Crystal	Symmetry	Case	Method	Remark	Defect formation enthalpy ΔHf [eV]
Cu8In3Sn	Cm	neutral V(Cu) (site 1 of 4), 36-atom cell, from the pure elements	MACE-MPA-0 (machine-learned potential)	-	0.6
TaW4S9Te	R3m	neutral Te(W) (site 1 of 4), 45-atom cell, from the pure elements	TM	doubtful: it includes the strain energy of another functional's geometry	5.2
Sb10Se3	R-3m	neutral Sb vacancy (site 2 of 5), 52-atom cell, Sb-rich	r²SCAN+D3(BJ)	-	1.6
Nb11Mo	C2/m	neutral V(Nb) (site 2 of 5), 36-atom cell, Mo-rich	PBEsol	-	3.1
In8N5P3	Pm	neutral Cu(i), 32-atom cell, from the pure elements	HSE06	doubtful: it includes the strain energy of another functional's geometry	1.0
Mn11Si5	Pm-3m	neutral Mn(Si) (site 3 of 3), 32-atom cell, Si-rich	MACE-MPA-0 (machine-learned potential)	-	1.3
Sr2AuZn3	Fmmm	neutral V(Sr) (next to 4 Au and 8 Zn), 36-atom cell, from the pure elements	HSE06	doubtful: it includes the strain energy of another functional's geometry	2.6
Hf6Ta2C5N3	Pm	neutral N vacancy (site 2 of 3), 32-atom cell, from the pure elements	HSE06	doubtful: it includes the strain energy of another functional's geometry	2.0
TlSnCl3	R-3	neutral V(Tl), 30-atom cell, from the pure elements	HSE06	doubtful: it includes the strain energy of another functional's geometry	2.0
Zn5S2SeTe2	Cm	neutral Se(i), 30-atom cell, from the pure elements	PET-OMAD-S (machine-learned potential)	-	1.9
MgScPt4Si2	Amm2	neutral Sc-on-Pt antisite (site 1 of 2), 24-atom cell, from the pure elements	TM	doubtful: it includes the strain energy of another functional's geometry	1.0
PdNi5PtGe4	P3m1	neutral V(Ni) (next to 6 Ge, 4 Ni and 1 Pt), 33-atom cell, from the pure elements	PBEsol	-	0.9
RhPt5In2	Pbam	neutral Rh(In), 32-atom cell, from the pure elements	PBEsol	-	1.6
W2TiMoSe8	Pmm2	neutral Se interstitial, 24-atom cell, from the pure elements	vdW-DF-cx	doubtful: it includes the strain energy of another functional's geometry	2.9
BaMgSi	Pnma	neutral Mg(Ba), 24-atom cell, from the pure elements	WC	doubtful: it includes the strain energy of another functional's geometry	1.5
Sc3GaO6	Cmc21	neutral O vacancy (site 1 of 4), 40-atom cell, from the pure elements	PBEsol	-	4.5